| compound | symmetry | theory | mean Bader atomic volume of yttrium [Å³] | mean Bader atomic volume of nickel [Å³] | mean Bader atomic volume of iridium [Å³] |
|---|---|---|---|---|---|
| IrNi8Y3 | R-3m | r2SCAN | 14.1 | 13.7 | 21.9 |